First-principles data

compound & symmetry & system & theory & remark & largest spin moment on one atom [μB] \\
\hline
Rb2CuBr3Cl & Amm2 & constrained to the Rb2AgBr3Cl lattice & HSE06 & - & 0.560 \\
Sr2NiO3 & Immm & - & r²SCAN & - & 0.000 \\
KLa2RuO6 & C2/m & - & TASK & not the ground state & 2.166 \\
AgCr2BiF8 & I422 & - & r2SCAN+rVV10 & - & 3.250 \\
Hf2VS3Se3 & P3m1 & - & r2SCAN+rVV10 & - & 1.403 \\
NaFeI4 & I-4 & - & HSE06 & not the ground state & 3.855 \\
BaCo2F6 & P-31m & +2.4% [11-20] uniaxial strain & AM05+U & - & 2.802 \\
TiAgF6 & P-1 & (001) biaxial strain, ε = +0.5% & BLYP & - & 0.603 \\